DFT results

K3NaCr2O8 [P-3m1] / PBEsol (remark: doubtful) / effective mass of electrons 4.86 m0
WS2 [P63/mmc] / GFN1-xTB (tight binding) (remark: doubtful) / effective mass of electrons 0.87 m0